r2SCAN+rVV10 predicts that orthorhombic BaF2 (space group Pnma) has a bulk modulus B0 of 66 GPa. Experimentally, it has a bulk modulus of 79 GPa (PbCl2 type).